DFT results

r2SCAN meta-GGA predicts that the (100) face of HfNi2Si2 (space group I4/mmm, #139) (5.6 Å film) has a surface formation energy of 2.42 J/m^2. optB88-vdW gives a (10-10)-cut slab of MgSc2B6 (about 14 Å thick ({11-20} on the underlying hexagonal axes), with Zr for the outermost Sc) a density of states within about 0.2 eV of the Fermi energy of 0.297 states/eV per atom. DFT-LDA gives the (001) face of MnCoPt2Ni2 (space group P2/m, #10) (6.3 Å film) a vacuum work function of 5.39 eV. DFT (PBEsol) gives a substitutional rubidium impurity at the potassium site (12-fold site) in tetragonal K3Zn2F7 (space group I4/mmm) (sublattice concentration 1/6) a calculated maximum gap around the Fermi energy of 4.078 eV and a calculated HOMO-LUMO energy gap ΔE_HL of 4.078 eV. r2SCAN+SOC gives a neutral V_Nb center (site 3 of 4) in TaNb7N5 (space group Amm2, #38) (26-atom cell) a density of states within about 0.4 eV of the Fermi energy of 0.460 states/eV per atom. DFT (PBEsol) predicts that a neutral Sn_La center (site 1 of 2) in La8Sn5Te (space group I-4, #82) (28-atom cell, from the pure elements) has an E_form of 1.09 eV. r2SCAN meta-GGA gives the (11-20) face of NbInS2 (space group P-6m2, #187) (9.8 Å film) a surface formation energy of 1.07 J/m^2. r2SCAN+D3(BJ) predicts that the (010) face of Mg2Zn2Se3Te (space group Cm, #8) (6.3 Å film) has a surface formation energy of 0.58 J/m^2. DFT (PBEsol) gives the (11-20) face of TiNb3C3 (space group R3m, #160) (6.2 Å film) a vacuum work function of 3.64 eV. DFT (PBEsol) predicts that the (100) surface of MgCu2SiS4 (space group I-42m) (8.1 Å film) has a surface formation energy of 1.06 J/m^2. DFT (PBEsol) gives Sr2CaP2O8 (space group R-3m, #166) an elastic tensor component C33 of 216.1 GPa, an elastic tensor component C44 of 42.48 GPa, a Poisson's ratio (Hill) of 0.288, a longitudinal sound speed in the polycrystalline material of 6.266 km/s, a speed of sound (shear waves, polycrystal) of 3.420 km/s and a Debye temperature from elastic wave velocities of 492.1 K. DFT (PBEsol) predicts that Mo substituting for Ta in TaFeGe (space group P63mc) (1 in 12) has a density of states within about 0.4 eV of the Fermi energy of 0.748 states/eV per atom, a spin polarisation near the Fermi level of -33.28 %, a total spin moment m_s of the cell of 9.474 μ_B and a maximum site-projected spin moment of 0.891 μ_B. r2SCAN+SOC gives Cd substituting for Sb in Sb2Te3 (space group Fdd2) (1 in 12) (remark: doubtful: it includes the strain energy of another functional's geometry) a substitution energy of -0.55 eV. MS-B86bl gives Ti2Ru (space group Cmcm, #63) a density of states within about 0.2 eV of the Fermi energy of 0.757 states/eV per atom. r2SCAN meta-GGA predicts that the (311) surface of Pu3Ga (space group Pm-3m) (8.0 Å film) (remark: not the ground state) has a surface formation energy of 1.27 J/m^2. r2SCAN+rVV10 predicts that a Bi_Mo center in HfMoO4 (space group I41/amd, #141) (1 in 4) has a total spin moment m_s of the cell of 5 μ_B and a maximum site-projected spin moment of 1.257 μ_B.